[PBEsol on HSE06 geometries] ordered Hf0.5Zr0.5O2 (No. 7), W–F complex (W_Hf–F_O), polar orthorhombic phase, Hf and Zr in alternate (001) planes, charge 0, spin 3/2, on the O site with 2 Hf and 1 Zr at a mean 2.11 Å, about C1 symmetry, nucleus: O with 1 Hf at 2.04 Å and 2 Zr at 2.04 to 2.15 Å, 2.8 Å from the atom with the most spin: isotropic hyperfine parameter a for ¹⁷O = -9.46 MHz, ¹⁷O dipolar hyperfine coupling T (A∥ = a_iso + 2T) = -0.99 MHz, C_Q(¹⁷O) = -1.05 MHz, spin density integrated over the atom's Voronoi cell = 0.042 electrons
[DFT-r2SCAN] germanium telluride (No. 160), polar rhombohedral structure, in biaxial tension in (11-20), equal strains in the plane, free along its normal (remark: past the first instability in r2SCAN): energy relative to the unstrained crystal at 8% in-plane biaxial strain = 57.3 meV per atom, energy relative to the unstrained crystal at 10% in-plane biaxial strain = 82.1 meV per atom, energy relative to the unstrained crystal at 12% in-plane biaxial strain = 108.4 meV per atom, energy relative to the unstrained crystal at 14% in-plane biaxial strain = 135.1 meV per atom, energy relative to the unstrained crystal at 16% in-plane biaxial strain = 161.2 meV per atom
[RPBE//rev-vdW-DF2] AlI3/NiAl(110) adsorption system (Al/Ni-terminated, 3.2 PF3/nm² preadsorbed), 0.94 nm² surface supercell (remark: the same calculation in rev-vdW-DF2 missed its lab check on clean surfaces; it may split as it lands): chemisorption or physisorption energy (negative if bound) = 0.80 eV, shift in adsorption energy vs. the clean surface (positive if weaker) = 1.63 eV
[r2SCAN with a full core hole] amorphous Ga-Zn oxide (Ga:Zn = 1:5), O atom (neighbours Zn at 1.93 Å (which has 4 O), Zn at 1.94 Å (4 O), Zn at 1.96 Å (4 O), Zn at 2.06 Å (5 O); 3.55 Å from the defect) at an O vacancy (charge 0; the missing O was bonded to 4 Zn; nearest metals Zn at 1.5 Å, Zn at 1.6 Å, Zn at 2.3 Å, Zn at 2.4 Å and Zn at 3.6 Å), 1 eV broadening, energy scale calibrated to ZnO's measured peak (remark: such values missed their lab check; a learned potential made the glass): oxygen K-edge XAS onset (0.25 Mb cross-section threshold) = 531.92 eV, O K-edge absorption centroid position in the 528–548 eV window = 538.79 eV, oxygen K-edge absorption peak energy (1st of 2 peaks) = 534.7 eV, O K-edge NEXAFS peak energy (2nd peak out of 2) = 537.0 eV
[RPBE//rev-vdW-DF2] Me-amd* + O* → CH3NC(CH3)NCH2* + OH* on Cu(111), Me-amd: N,N'-dimethylacetamidinate (remark: not checked against measurements): ΔE_rxn (species adsorbed separately) = 0.27 eV
[one-shot HSE06 on r2SCAN+rVV10 orbitals and geometries] unsupported (-111) nanosheet comprising 6 cationic layers of m-ZrO2 (P21/c), clean surfaces, 1 Zn substituting for Zr and 1 O vacancy per 44 Å² cell, dopants in the surface cation layer (remark: not checked against measurements; the k-mesh can miss a band edge): IP (surface near the dopants) = 7.68 eV, IE (face away from the dopants) = 7.59 eV, EA (surface nearest the dopants) = 2.58 eV, far-side electron affinity = 2.49 eV, theoretical energy gap (counting any surface states) = 5.10 eV
[r2SCAN+rVV10//rev-vdW-DF2] the reaction Co(CH2CHCH2)(CO)3* → Co(CO)3* + CH2CHCH2* on Co/Si-terminated CoSi(100) precovered with 14.1 Si per nm², 1.56 nm² cell (remark: the same calculation in rev-vdW-DF2 missed its lab check on clean surfaces' barriers; the surface itself rearranges; the barrier may be far too high, as the path may not begin at the reactant's lowest pose; the energy of spin polarization is rev-vdW-DF2's; DFT didn't follow the whole path; the slab's lower magnetic state isn't used): forward activation barrier from the adsorbed reactant = 1.17 eV
[r2SCAN+rVV10//rev-vdW-DF2] Mo((CH3)3CN)2(N(CH3)2)2* → Mo(CH3C(CH2)(CH3)N)((CH3)3CN)(N(CH3)2)2* + H* step on Mo(110) with a preadsorbed CO layer of 4.6 nm⁻², 1.75 nm² surface supercell (remark: the same calculation in rev-vdW-DF2 missed its lab check on clean surfaces' barriers): forward activation barrier from the adsorbed reactant = 0.71 eV, ΔE_a,app (covered − clean), with gas-phase reference states = 0.09 eV
[ωB97M-V/C-PCM//B3LYP-D4] NH2O⁻ attack in aqueous solution that breaks the Si–Si bond of SiH(OH)-Si on a (100)-type edge of a ten-atom silicon cage passivated with hydrogen, 3 additional explicit H₂O, etchant at 1 mol L⁻¹, associative reaction path (remark: this method missed its lab check; the change with temperature is unreliable): per-bond log10 TST rate (rate in s⁻¹) for 1 M etchant at T = 80 °C = 6.6
[r2SCAN on r2SCAN+rVV10 geometries] hydroxyl-covered monoclinic ZrO2(001) with a bridging OH density of 7.5 × 10¹⁴ cm⁻², surface O atom (bonded to H and 2 Zr, and to Zr of the adsorbate; level with the adsorbate-free surface's top heavy atom) beside the adsorbed product of the step O-H* + Zr(NEtMe)4 → O-Zr(NEtMe)3* + HNEtMe, adsorbate coverage of 0.93 per nm² (remark: the product may have lower forms): Bader atomic charge q(O) in the electronic ground state = -1.33 e, q_Bader(O) with the core hole (hole charge included) = -0.84 e
[optB88-vdW on rev-vdW-DF2 geometries] unmodified aluminum (111), ordered monolayer of the phosphonic acid C6H7O3P (R-PO(OH)2 → RPO3* + H2, R = phenyl), molecular coverage 4.15 nm⁻², 2 per periodic cell (remark: this kind of calculation missed its lab check; such changes were mostly too negative; noisy by about 0.05 eV; a thicker slab binds a little more weakly): work function change upon coating = -1.20 eV
[ωB97M-V/SMD//B3LYP-D4] the aqueous cleavage of the Si-Ge bond of SiF3-Ge(GeH3)3 (a cluster model of SiGe) by HF2⁻, 3 further explicit waters, etchant at 1 mol/L, associative path (remark: this method missed its lab check; the vibrations don't confirm a saddle): G_rel of the 3rd TS (Si-Ge bond-breaking step, T = 25 °C, zero at isolated reactants) = -0.1 kJ/mol
[ωB97M-V//ωB97X-D3(BJ)] product complex of the gas-phase abstraction TaH3Cp2 + Cl → TaH2Cp2 + HCl, multiplicity: doublet (remark: not checked against measurements; strong spin-orbit coupling is left out): enthalpy at 298 K with respect to the infinitely separated reactants = -202.7 kJ/mol
[HISS] O vacancy plus H close to the interface between orthorhombic-phase Hf0.5Zr0.5O2(100) and amorphous SiO2, within non-crystalline SiO2, 5.7 Å from interface no. 1 (remark: one site in one model; a metastable level in HSE06; the passivant doesn't stay bonded at the defect; its depth differs with its charge; the same calculation in HSE06 missed its lab check): CTL (+2/+1) relative to the o-Hf0.5Zr0.5O2 VBM = 1.62 eV
[rev-vdW-DF2] SiH2CH3 adsorbed on Ni-terminated δ-Ni2Si(100) (axes b < a < c) precovered with 22.9 Ni per nm², 1.05 nm² surface supercell: net adsorbate charge (Bader partitioning of the electron density) = 0.22 e, Δφ on adsorption = -0.20 eV, maximum harmonic vibrational wavenumber of the adsorbate = 3021 cm-1
[PBE0-D3(BJ)//ωB97X-D3(BJ)] gas-phase ligand exchange PtH2(MeCp)(CH3) + AlH3 → PtH3(MeCp) + AlH2(CH3) (remark: not checked against measurements): enthalpy change of the reaction at 298 K = -68.3 kJ/mol
[r2SCAN+rVV10] ZrCl4 adsorbate on a (111) diamond face whose top carbon atoms each carry one hydrogen atom, molecular adsorbate, areal density 1.14 nm⁻²: closest-contact distance between adsorbate Zr and surface H atoms not bonded to each other = 3.44 Å, largest adsorption-induced change in Zr-Cl bond length = 0.003 Å
[harmonic transition-state theory on optB88-vdW//rev-vdW-DF2] reaction Rh(cod)(Cp)* → Rh(Cp)* + cod* on Rh(211) precovered with 11.2 H per nm², 1.78 nm² cell, cod: 1,5-cyclooctadiene (remark: the same calculation in rev-vdW-DF2 missed its lab check on clean surfaces' barriers; an adsorbate's ring lies on the surface, and has nearly left its metal; DFT didn't follow the whole path; may be too fast, as any rise to the separated fragments isn't counted): log10 of the forward rate constant in s⁻¹ at 200 °C = -6.1, log10 of the forward rate constant in s⁻¹ at 300 °C = -2.7, log10 of the forward rate constant in s⁻¹ at 400 °C = -0.3
[r2SCAN on r2SCAN+rVV10 geometries] OH-terminated α-cristobalite SiO2(101) bearing 4.9 single Si–OH groups per square nanometer, O atom (in C3H11AlNO3; bonded to H and O; accepting an H bond from O) of the adsorbed product of the step O-AlH2(NMe3)* + O3 → O-AlH(NMe3)(OOOH)* (earlier: AlH3(NMe3) binds at O-H and loses H as H2), adsorbate coverage of 0.61 per nm² (remark: the product may have lower forms; less sure, as electrons probably drifted into a level that the hole pulls down): q_Bader(O) with the core hole (hole charge included) = -0.42 e, Bader electrons gained by the adsorbate upon core-hole creation (overestimates the charge transfer) = 0.10
[DFT-r2SCAN] amorphous In-Ga oxide (In:Ga = 3:1), O atom (bonded to 2 In and 1 Ga; 3.70 Å from the defect) at an O vacancy (charge +2; the missing O was bonded to 3 In; nearest metals In at 2.2 Å, In at 2.3 Å, In at 2.4 Å, Ga at 3.6 Å and Ga at 3.8 Å) (remark: such values missed their lab check; a learned potential made the glass; includes a lasting rearrangement of the glass): ¹⁷O quadrupolar coupling constant C_Q = 4.31 MHz, asymmetry parameter η of the electric field gradient tensor = 0.65
[r2SCAN on r2SCAN+rVV10 geometries] clean (10-10) surface of wurtzite ZnO, O atom (in CHO2; bonded to C, and to Zn of the surface; one of 2 alike) of reacted HCOOH (split into CHO2 (on Zn) and H (on O)), adsorbate coverage of 0.75 per nm² (remark: other products may be lower): Bader atomic charge q(O) in the electronic ground state = -1.22 e, q_Bader(O) with the core hole (hole charge included) = -0.71 e, Bader electrons gained by the adsorbate upon core-hole creation (overestimates the charge transfer) = 0.21, max–min spread in initial-state O 1s chemical shifts among like atoms = 0.10 eV
[HSE06 on r2SCAN+rVV10 geometries] antipolar orthorhombic (Pbca) Hf0.5Zr0.5O2 with S on 6.25% of the anion sites, unstressed, disorder represented by a single Hf16Zr16O60S4 quasirandom cell (remark: not checked against measurements): energy difference from the polar Pca2_1 phase, E − E(Pca2_1) = -12.7 meV per formula unit
[rev-vdW-DF2] conversion of surface-bound CH3CH2I to surface-bound CH3CHI and one H adatom on Ir(111) with acac preadsorbed at an areal density of 3.1 nm⁻², 1.61 nm² cell, acac: acetylacetonate (remark: this method missed its lab check on clean surfaces' barriers; the layer has a lower arrangement that the search missed; the layer rearranges into a higher form than its reference, and a lower one may exist; the search may have missed a lower arrangement of the layer; it binds differently on the clean surface; the clean surface's cell may differ in width): ΔE_a,app (covered − clean), with gas-phase reference states = 2.02 eV
[DFT-r2SCAN] wurtzite AlN (P63mc), Au on Al's site, net spin 2 μB at charge +2 and 3 μB at charge +1 (remark: one charge would lose its carrier to a band): ΔQ (+2/+1) = 2.58 amu^½ Å, maximum ionic displacement between the +2 and +1 charge states = 0.20 Å